La2ZnTiO6 (P21/c), V on Zn's site; r2SCAN with HSE06 band edges (remark: further charges may be stable); emission bandwidth at room temperature for electron capture by a center of charge +3 0.60 eV
Sc$_3$Au$_2$Ga$_3$ (P$\bar{6}$2m); DFT-r2SCAN; Au quadrupolar coupling magnitude 137 MHz; highest zero-field quadrupole resonance frequency of the Au nuclei 68.3 MHz
YbCo$_4$P$_{12}$ (Im$\bar{3}$); DFT-r2SCAN; site-averaged Co spin moment (incl. induced contributions) 0.26 μB
Ca$_3$Al$_2$Ge$_3$O$_{12}$ (Ia$\bar{3}$d), at 600 K; DFT-r2SCAN; percent 4-phonon contribution to τ⁻¹ of heat-carrying phonons 5; tunnelling contribution as a percentage of thermal conductivity 25